Calculated properties

formula; space group; theory; result
Mn2TlPb2As2; #107; r2SCAN meta-GGA; "density 8.55 g/cm³; cohesive energy 3.04 eV/atom; states at Fermi level 0.246 per eV per atom"
LuNiP; #216; r2SCAN meta-GGA; "density 8.90 g/cm³; energy above competing phases 251 meV/atom; cohesive energy 5.16 eV/atom"